Simulation summary

DFT-r2SCAN run on YTaPd₂Sn₂ (Pmn2₁, #31) finished: energy offset between the first and second valence bands = 0.01 eV
r²SCAN+rVV10 run on Fr₂PCl₅ (I4mm, #107) finished: energy offset between the first and second valence bands = 1.13 eV
r²SCAN+rVV10 run on rhombohedral YOCl finished: energy offset between the first and second valence bands = 0.35 eV
DFT-r2SCAN run on Cs₂CaH₄ (I4/mmm, #139) finished: energy offset between the first and second valence bands = 0.18 eV
DFT-r2SCAN run on UO₂(SeO₄) (P2₁/c, #14) finished: energy offset between the first and second valence bands = 0.00 eV
DFT-r2SCAN run on Ba₃In₂O₆ (I4/mmm, #139) finished: energy offset between the first and second valence bands = 0.01 eV
r²SCAN+rVV10 run on K2NaIBr6 (P-1) finished: energy offset between the first and second valence bands = 0.15 eV
DFT-r2SCAN run on Bi₃AlSb₂O₁₁ (Pc, #7) finished: energy offset between the first and second valence bands = 0.00 eV
r²SCAN+rVV10 run on BiAs₃Se₆ (P2₁/m, #11) finished: energy offset between the first and second valence bands = 0.21 eV
DFT-r2SCAN run on Ca₂Ti₆O₁₁N₂ (Cm, #8) finished: energy offset between the first and second valence bands = 0.44 eV
r²SCAN+rVV10 run on C13H16Br2Zr (P-1) finished: energy offset between the first and second valence bands = 0.00 eV
r²SCAN+rVV10 run on C₈H₁₆CuIN₂ (C222₁, #20) finished: energy offset between the first and second valence bands = 0.05 eV
r²SCAN+rVV10 run on Sr₄PI₅ (C2/m, #12) finished: energy offset between the first and second valence bands = 0.10 eV
DFT-r2SCAN run on Pb₂TmSbO₆ (R3̄, #148) finished: energy offset between the first and second valence bands = 0.20 eV
r²SCAN+rVV10 run on C₂₄H₃₄O₆ (C2, #5) finished: energy offset between the first and second valence bands = 0.00 eV
r²SCAN+rVV10 run on KHoZnSe₃ (Cmcm, #63) finished: energy offset between the first and second valence bands = 0.02 eV
DFT-r2SCAN run on Li6NIBr2 (C2/m) finished: energy offset between the first and second valence bands = 0.00 eV
DFT-r2SCAN run on LiSmP₄O₁₂ (C2/c, #15) finished: energy offset between the first and second valence bands = 0.00 eV
r²SCAN+rVV10 run on SrGa2Te4 (Cccm) finished: energy offset between the first and second valence bands = 0.00 eV
r²SCAN+rVV10 run on C₁₃H₁₃O₅PW (P1̄, #2) finished: energy offset between the first and second valence bands = 0.00 eV
DFT-r2SCAN run on Ca₃(BO₃)As (P6₃/mmc, #194) finished: energy offset between the first and second valence bands = 0.00 eV
r²SCAN+rVV10 run on C₁₅H₁₈Cl₂O₃ (P1̄, #2) finished: energy offset between the first and second valence bands = 0.00 eV
r²SCAN+rVV10 run on Cs₆HI₃Cl₂ (C2/m, #12) finished: energy offset between the first and second valence bands = 1.00 eV
DFT-r2SCAN run on CaBi2B4O10 (P-1) finished: energy offset between the first and second valence bands = 0.17 eV